Calculated properties

| Crystal | System | Theory | Remark | Quadrupole coupling C_Q of ⁷¹Ga [MHz] |
|---|---|---|---|---|
| low-density amorphous InGaZnO$_4$ (4.75 g/cm³) | Ga atom (bonded to 4 O at 1.79 to 1.89 Å), quenched, defect-free, sample ID 6 | r2SCAN with semicore states | such values missed their lab check; a learned potential made the glass | -27.2 |